DFT results

* InGaAs$_{2}$, knocked-on arsenic atom, CuAu-type ordered zincblende, Ga_2In_2 first-neighbour shell, 144 atoms, T = 0 K, direction [0.53 -1 -0.79] at 57° to the closest bond, passing 1.5 Å from the In atom 4.7 Å ahead, one MD run with a 11.9 eV recoil: r2SCAN molecular dynamics number of surviving As vacancies 1, number of surviving Ga vacancies 0.00, number of surviving In vacancies 0.00, number of displaced atoms remaining (interstitial, off-site or antisite) 1, number of replacement atoms (excluding antisites) 0.00, final PKA displacement 5.6 angstrom